DFT results

We ran PET-MAD-S 1.6 (machine-learned potential) on tetragonal KTl2NbSe4 in I-42m and found that its elastic constant C11 is 43.73 GPa, its elastic constant C12 is 8.34 GPa, its elastic constant C13 is 8.11 GPa, its elastic constant C33 is 37.63 GPa and its elastic constant C44 is 1.50 GPa.
When MgZn3Ge2O8 in Cm is calculated with HSE06 hybrid DFT, the calculated band gap is 3.62 eV.
When trigonal Hf2ZrS3Se3 in P3m1 (at 2 GPa) is calculated with HSE06+D3(BJ), the calculated band gap is 0.67 eV.
When monoclinic Cs2BaZn2Se3S in Cm is calculated with DFT (PBEsol), the formation energy is -1.20 eV/atom.
We ran DFT (PBEsol) on hexagonal BaAgBi in P-6m2 (remark: without LO-TO splitting) and found that its highest zone-center phonon is 137 cm-1.
We ran SevenNet-0 (machine-learned potential) on hexagonal Hf4ZnGaC2 in P-6m2 and found that its volume is 16.7 Å³/atom.
We ran HSE06 hybrid DFT on monoclinic ZnCd5Se6 in C2 and found that its formation energy is -0.65 eV/atom.
We ran DFT (PBEsol) on Ba2CuO2F2 in I4/mmm (+5.4% shear strain between [110] and [001]) (remark: without LO-TO splitting) and found that its highest zone-center phonon is 540 cm-1.
We ran PET-OMat-S (machine-learned potential) on Sr8PtAu in C2/m and found that its transverse speed of sound in a polycrystal is 1.376 km/s and its elastic Debye temperature is 126.2 K.
When AlSb in F-43m (+2% biaxial strain in the (111) plane) is calculated with HSEsol, the calculated smallest direct gap is 1.701 eV. Experimentally, unstrained AlSb (F-43m) has a smallest direct gap of 2.22 eV (300 K, optical).
When monoclinic LuBrI2 in P21/m (+1.5% biaxial strain in the (010) plane, other dimensions held) is calculated with rVV10, the calculated smallest direct gap is 2.439 eV.
We ran rVV10 on monoclinic I4BrCl in C2 (remark: doubtful: the cell and its end members may not have kept one structure) and found that its energy of mixing from I2Br and I2Cl in the C2 structure is 0.788 meV/atom.
We ran DFT-LDA on RaMg2TeS2 in Immm and found that its calculated smallest direct gap is 1.332 eV.
We ran r2SCAN meta-GGA on hexagonal Zn2CoSn in P63/mmc and found that its calculated band gap is 0.00 eV.
When rhombohedral Nb2Cr3Mo in R-3m (+1% biaxial strain in the (0001) plane) is calculated with rev-vdW-DF2, the density of states within about 0.2 eV of the Fermi level is 1.290 states/eV per atom.
When tetragonal YPtAu2 in I4/mmm is calculated with MACE-MPA-0 (machine-learned potential), the shear modulus (Hill average) is 41.21 GPa, the Young's modulus (Hill average) is 111.5 GPa, the elastic constant C11 is 167.6 GPa, the elastic constant C12 is 105.9 GPa, the elastic constant C13 is 105.4 GPa and the elastic constant C33 is 171.8 GPa.
When cubic Rb2SrOsO6 in Fm-3m is calculated with MACE-MPA-0 (machine-learned potential), the lowest optical phonon at the zone centre (negative if imaginary) is 51.38 cm⁻¹.
When TiGeN2O in Cc is calculated with AM05, the hole mass (harmonic mean over directions) is 1.859 m_e.
We ran DFT (PBEsol) on hexagonal Hf3NbC2N2 in P-6m2 and found that its lowest optical phonon at the zone centre (negative if imaginary) is 96.04 cm⁻¹, its resistivity from phonons at 300 K (in the basal plane) is 29.08 μΩ cm, its resistivity from phonons at 300 K (along c) is 24.11 μΩ cm, its electron-phonon coupling constant λ is 0.333 and its electrons' mean free path at 300 K is 8.149 nm.
We ran RPA@r²SCAN on hexagonal Mn5Fe in P-62m and found that its formation energy is 0.04 eV/atom.
We ran DFT (PBEsol) on tetragonal TaAl2 in P4/mmm and found that its resistivity times mean free path, ρλ (along c) is 7.704 10⁻¹⁶ Ω m².
We ran SevenNet-l3i5 (machine-learned potential) on monoclinic BaAgAuF6 in C2 (+2.25% shear strain between [001] and [010]) (remark: without LO-TO splitting) and found that its highest zone-center phonon is 533 cm-1.
When Ru4Al9In3 in P2/m is calculated with r2SCAN meta-GGA, the mean distance from In to its 2 nearest neighbours is 2.607 Å and the mean distance from Al to its 2 nearest neighbours is 2.508 Å.
When Ti8Si5C in I-4 is calculated with r²SCAN+D3(BJ), the density of states within about 0.4 eV of the Fermi level is 0.611 states/eV per atom.
When Mg3CdSe4 in P-43m is calculated with DFT-LDA, the volume is 25.8 Å³/atom.
When RhPd3 in I4/mmm is calculated with r2SCAN meta-GGA, the volume is 14.8 Å³/atom.
We ran r2SCAN meta-GGA on tetragonal YCo2Si2 in I4/mmm (on the lattice of CaCo2Si2) and found that its lowest optical phonon at the zone centre (negative if imaginary) is 169.6 cm⁻¹.
When hexagonal SrAuSi in P63/mmc is calculated with DFT (PBEsol), the bulk modulus is 69 GPa.
When orthorhombic Ba2La2NaAgS6 in Amm2 is calculated with PET-OMat-S (machine-learned potential), the formation energy is -1.75 eV/atom.
We ran BLYP on MgZn4S3Te2 in Imm2 (-2% uniaxial strain along [100]) and found that its calculated band gap is 0.90 eV.
We ran DFT (PBEsol) on GeSn9 in R3m (-1.5% biaxial strain in the (0001) plane) and found that its volume is 33.0 Å³/atom.
When tetragonal Mo2Ni4Al3Ga3 in I4/mmm is calculated with DFT-LDA, the density of states within about 0.4 eV of the Fermi level is 0.515 states/eV per atom.